DFT results

Crystal & Space group & Theory & Result \\
\hline
In2SiO5 & C2/c & the study of doping limits (r2SCAN, against HSE06's band edges) & p-type doping limit above the valence-band top 1.18 eV; n-type doping limit below the conduction-band bottom -1.25 eV \\
ordered Mg$_{0.5}$Cd$_{0.5}$Te & P$\bar{3}$m1 & the study of doping limits (r2SCAN+rVV10, against HSE06's band edges) & p-type doping limit above the valence-band top -0.08 eV; n-type doping limit below the conduction-band bottom -0.61 eV \\
Sr3PbGa8S16 & Fddd & the study of doping limits (r2SCAN, against HSE06's band edges) & p-type doping limit above the valence-band top 0.54 eV; n-type doping limit below the conduction-band bottom 1.02 eV \\
sodium beryllate & Ibam & the study of doping limits (r2SCAN, against HSE06's band edges) & p-type doping limit above the valence-band top 0.22 eV; n-type doping limit below the conduction-band bottom 1.57 eV \\
Li$_{2}$GeSe$_{3}$ & Cmc2$_{1}$ & the study of doping limits (r2SCAN, against HSE06's band edges) & p-type doping limit above the valence-band top 0.81 eV; n-type doping limit below the conduction-band bottom 0.59 eV; lower doping limit 0.59 eV \\
La$_{2}$Pt$_{2}$O$_{7}$ & Fd$\bar{3}$m & the study of doping limits (r2SCAN, against HSE06's band edges) & p-type doping limit above the valence-band top -0.60 eV \\
Mg3Ga2Se6 & C2 & the study of doping limits (r2SCAN, against HSE06's band edges) & p-type doping limit above the valence-band top 1.01 eV; n-type doping limit below the conduction-band bottom 0.75 eV; lower doping limit 0.75 eV \\
stannite Cu2HgSiTe4 & I-42m & the study of doping limits (r2SCAN+rVV10, against HSE06's band edges) & p-type doping limit above the valence-band top -0.08 eV; n-type doping limit below the conduction-band bottom 0.38 eV \\
K$_{4}$Bi$_{3}$SbO$_{12}$ & R3 & the study of doping limits (r2SCAN, against HSE06's band edges) & p-type doping limit above the valence-band top 1.83 eV \\
Li$_{4}$ZnGe$_{2}$Te$_{3}$S$_{4}$ & C2 & the study of doping limits (r2SCAN+rVV10, against HSE06's band edges) & p-type doping limit above the valence-band top 0.95 eV; n-type doping limit below the conduction-band bottom 1.09 eV; lower doping limit 0.95 eV \\
Pb3Mg2Se5 & R-3m & the study of doping limits (r2SCAN+rVV10, against HSE06's band edges) & p-type doping limit above the valence-band top -0.97 eV; n-type doping limit below the conduction-band bottom 0.33 eV \\
CsGaSe$_{2}$ & C2/c & the study of doping limits (r2SCAN, against HSE06's band edges) & p-type doping limit above the valence-band top -0.14 eV \\
MgSc$_{4}$(SH)$_{2}$S$_{6}$ & Imm2 & the study of doping limits (r2SCAN, against HSE06's band edges) & p-type doping limit above the valence-band top 0.93 eV; n-type doping limit below the conduction-band bottom 1.20 eV; lower doping limit 0.93 eV \\
Cs$_{2}$GaAlSe$_{3}$S & C2/c & the study of doping limits (r2SCAN, against HSE06's band edges) & p-type doping limit above the valence-band top -0.33 eV; n-type doping limit below the conduction-band bottom 0.36 eV \\
Hg$_{4}$CdTeS$_{4}$ & I$\bar{4}$ & the study of doping limits (r2SCAN+rVV10, against HSE06's band edges) & p-type doping limit above the valence-band top 0.13 eV; n-type doping limit below the conduction-band bottom -0.71 eV \\
Ba$_{2}$Sb$_{2}$O$_{7}$ & Imma & the study of doping limits (r2SCAN, against HSE06's band edges) & p-type doping limit above the valence-band top 0.95 eV; n-type doping limit below the conduction-band bottom -0.70 eV \\
KLaSiO$_{4}$ & Pnma & the study of doping limits (r2SCAN, against HSE06's band edges) & p-type doping limit above the valence-band top 1.52 eV; n-type doping limit below the conduction-band bottom 0.10 eV \\
Sr2Cu3NbO6 & P63/mcm & the study of doping limits (r2SCAN, against HSE06's band edges) & p-type doping limit above the valence-band top 0.14 eV; n-type doping limit below the conduction-band bottom 1.18 eV \\
MgZnO2 & Pna21 & the study of doping limits (r2SCAN, against HSE06's band edges) & p-type doping limit above the valence-band top 0.19 eV; n-type doping limit below the conduction-band bottom -1.11 eV \\
Cs$_{2}$AsP$_{2}$ & Fmmm & the study of doping limits (r2SCAN+rVV10, against HSE06's band edges) & p-type doping limit above the valence-band top -0.55 eV; n-type doping limit below the conduction-band bottom -0.42 eV \\
K$_{2}$SiP$_{2}$ & Ibam & the study of doping limits (r2SCAN, against HSE06's band edges) & p-type doping limit above the valence-band top -0.70 eV; n-type doping limit below the conduction-band bottom -0.18 eV; higher doping limit -0.18 eV \\
MgCd$_{2}$Zn$_{2}$Se$_{5}$ & I$\bar{4}$m2 & the study of doping limits (r2SCAN+rVV10, against HSE06's band edges) & p-type doping limit above the valence-band top -0.14 eV; n-type doping limit below the conduction-band bottom -0.36 eV; higher doping limit -0.14 eV \\
normal spinel magnesium orthostannate & - & the study of doping limits (r2SCAN, against HSE06's band edges) & p-type doping limit above the valence-band top 1.88 eV; n-type doping limit below the conduction-band bottom -0.85 eV \\
KCuSc$_{2}$S$_{4}$ & Cmcm & the study of doping limits (r2SCAN, against HSE06's band edges) & p-type doping limit above the valence-band top -0.26 eV; n-type doping limit below the conduction-band bottom 0.28 eV \\
carborundum & Pbam & the study of doping limits (r2SCAN, against HSE06's band edges) & p-type doping limit above the valence-band top -0.59 eV; n-type doping limit below the conduction-band bottom -0.86 eV \\
TlY$_{2}$CuO$_{4}$ & P$\bar{3}$m1 & the study of doping limits (r2SCAN, against HSE06's band edges) & p-type doping limit above the valence-band top 0.30 eV \\
zincblende lanthanum mononitride & - & the study of doping limits (r2SCAN, against HSE06's band edges) & p-type doping limit above the valence-band top 0.55 eV; n-type doping limit below the conduction-band bottom -0.55 eV \\
ordered In$_{0.25}$Ga$_{0.25}$Al$_{0.5}$N & I-42m & the study of doping limits (r2SCAN, against HSE06's band edges) & p-type doping limit above the valence-band top 0.12 eV; n-type doping limit below the conduction-band bottom -1.04 eV \\
B$_{2}$AsP & P3m1 & the study of doping limits (r2SCAN+rVV10, against HSE06's band edges) & p-type doping limit above the valence-band top -1.42 eV; n-type doping limit below the conduction-band bottom -0.10 eV \\
Ra$_{2}$HfTiO$_{6}$ & Fm$\bar{3}$m & the study of doping limits (r2SCAN, against HSE06's band edges) & p-type doping limit above the valence-band top 1.01 eV; n-type doping limit below the conduction-band bottom -0.26 eV \\
YAuO2 & R-3m & the study of doping limits (r2SCAN, against HSE06's band edges) & p-type doping limit above the valence-band top -0.52 eV; n-type doping limit below the conduction-band bottom 1.65 eV \\
Sr$_{2}$HfTiO$_{6}$ & Pc & the study of doping limits (r2SCAN, against HSE06's band edges) & p-type doping limit above the valence-band top 1.30 eV; n-type doping limit below the conduction-band bottom -0.76 eV \\